DFT results

1. Yb3Ge5(10-10) surface (P-62m, no. 189): PET-MAD adsorption energy of whole NH3 by a learned potential, which relaxed the structures -0.83 eV
2. Ag2ZnGeTeS3(001) surface (Cm, no. 8): r2SCAN+rVV10 (remark: may be polar) surface energy 0.99 J/m2
3. Nb3Ge2(201) surface (P4/mbm, no. 127): GGA-PBEsol work function 4.48 eV
4. Y3Zr2N4(0001) surface (P-3m1, no. 164): r²SCAN (remark: on (0001), next to Y) energy of H2O's fragments side by side in r2SCAN -3.73 eV
5. Hf15RuO32 (P1, no. 1): HSE computed band gap 2.37 eV
6. Hf3TiC4 (P4/mmm), (001) surface: r²SCAN (remark: on the second side of (001), O next to Hf, H to C and Hf) barrier to splitting adsorbed H2O in r2SCAN 0.34 eV, transition-state energy for splitting H2O in r2SCAN -0.358 eV
7. Ag5Al (C2/m, no. 12): r²SCAN magnetic moment 0.00 μB/atom
8. sinoite (disilicon dinitride oxide): QSGW with the vertex band gap by QSGW with the vertex 8.16 eV, least direct gap by QSGW with the vertex 8.16 eV
9. cubic BaSnO3 (Pm-3m): PBE0 formation energy -2.28 eV/atom
10. YCo3Ga2 (P6/mmm, no. 191): r²SCAN largest atomic moment 1.87 μB, magnetisation 0.00 T, size of the spin polarisation at Fermi level 0.00 %, lead of parallel spins over the best other order -12 meV per magnetic atom
11. ZrZn (Pm-3m): RPBE (remark: −1.88 eV on another face) adsorption energy of N by RPBE -3.27 eV
12. Ta3C (C2/m): r²SCAN magnetic moment 0.00 μB/atom